Simulation summary

crystal, space group, case, functional, result
monoclinic CdZnSe2, "C2, No. 5", "neutral zinc self-interstitial (Zn_i), 36 atoms per supercell, pure elements as reference", PBEsol, defect formation energy 2.02 eV
cubic Nb3Al2C, "P4132, No. 213", -, PBEsol, energy of formation -0.51 eV/atom
Nb3SiN, Cmcm, "(110) surface, 6.3 Å film", optB88-vdW, density of states within about 0.2 eV of the Fermi level 0.735 states/eV per atom
Ca2CuGa3Al4, P-4m2, "neutral Ca vacancy, 30-atom cell", r2SCAN, mean outward shift of the defect site's first shell of neighbours -0.011 Å; largest shift of a host atom 0.175 Å